[DD-PBE0 on HSE06 geometries] periclase (MgO), Li–N complex (Li_Mg–N_O), charge +1, spin 1/2, about C1 symmetry, nucleus: Mg with 5 O at 2.04 to 2.12 Å and 1 N at 2.32 Å, 2.32 Å from the atom with the most spin, mean of 2 alike (remark: this charge is never the stable one; the isotropic part lacks core polarization): isotropic ²⁵Mg hyperfine coupling a = -2.38 MHz, axial ²⁵Mg hyperfine coupling b (A∥ = a + 2b) = -1.13 MHz